Simulation summary

transition-state theory on r2SCAN+rVV10 run on α-cristobalite SiO2(101) slab with 4.9 single Si–OH groups per square nanometer of surface, reaction O-Sn(OMe)3* + H2O → O-Sn(OH)(OMe)2* + MeOH (co-reactant's ligand exchange; following O-H* + Sn(OMe)4 → O-Sn(OMe)3* + MeOH; the grafted Sn is bonded to one O and one OH of the surface), simulation cell of area 1.63 nm² (remark: this method missed its lab check on barriers; the products lie above the transition state) finished: log10 of the rate constant (s⁻¹) for reaction from the adsorbed state at 100 °C = 9.3, log10 of the rate constant (s⁻¹) for reaction from the adsorbed state at 200 °C = 10.1, log10 of the rate constant (s⁻¹) for reaction from the adsorbed state at 300 °C = 10.6, log10 of the rate constant (s⁻¹) for reaction from the adsorbed state at 400 °C = 11.0
transition-state theory on HSE06-D3(BJ)//r2SCAN+rVV10 run on (0001) surface of β-Si3N4 covered with NH2 (6.0 nm⁻²) and NH (6.0 nm⁻²), reaction Ta-N-H* + AlCl3 → Ta-N-AlCl2* + HCl (next cycle's ligand exchange; following N-H* + TaCl5 → N-TaCl4* + HCl and then N-TaCl4* + NH3 → N-TaCl3(NH2)* + HCl and then N-TaCl3(NH2)* + NH3 → N-TaCl2(NH2)2* + HCl and then N-TaCl2(NH2)2* + NH3 → N-TaCl(NH2)3* + HCl and then N-TaCl(NH2)3* + NH3 → N-Ta(NH2)4* + HCl; the grafted Ta is bonded to one NH of the surface), simulation cell of area 1.50 nm² (remark: r2SCAN+rVV10 missed its lab check on barriers; a higher saddle may lie on the way; a lower path may exist; the products lie above the transition state) finished: common logarithm of the barrier-crossing rate constant in s⁻¹, starting from an intermediate, T = 100 °C = -4.1, common logarithm of the barrier-crossing rate constant in s⁻¹, starting from an intermediate, T = 200 °C = -0.5, common logarithm of the barrier-crossing rate constant in s⁻¹, starting from an intermediate, T = 300 °C = 1.8, common logarithm of the barrier-crossing rate constant in s⁻¹, starting from an intermediate, T = 400 °C = 3.4
transition-state theory on HSE06-D3(BJ)//r2SCAN+rVV10 run on Cl-terminated Ge(001)-(2×1) except at the reaction site, reaction Si3H8(g) → Si2H5* + SiH3* (dissociative adsorption) at the two atoms of one dimer (bare Ge and bare Ge), surface supercell of 2.56 nm² (remark: r2SCAN+rVV10 missed its lab check on barriers; one fragment hasn't reached its own site) finished: log10 of the rate constant in s⁻¹ from the adsorbed state at 300 °C = 8.2, log10 of the rate constant in s⁻¹ from the adsorbed state at 400 °C = 8.7, log10 of the rate constant in s⁻¹ from the adsorbed state at 500 °C = 9.1